formula; system; theory; remark; calculated mean energy of the lowest majority-spin impurity band in the gap (above the valence band edge) [eV]; calculated bottom of the lowest majority-spin impurity band in the gap (above the valence band edge) [eV]; calculated top of the lowest majority-spin impurity band in the gap (above the valence band edge) [eV]; filling of the lowest majority-spin impurity band in the gap [%]; share on In of the lowest majority-spin impurity band in the gap [%]; share on In's neighbors of the lowest majority-spin impurity band in the gap [%]
4H-SiC (P63mc) with In on 2.78% of the C sites (1.3×10²¹ cm⁻³); periodic array of neutral dopants, site beside 4 Si (hexagonal), at the undoped r2SCAN lattice, site symmetry 3m, no spin-orbit coupling; r²SCAN; "not checked against measurements; another form is close in energy, and other methods may prefer it"; 1.09; 0.88; 1.19; 100; 33; 27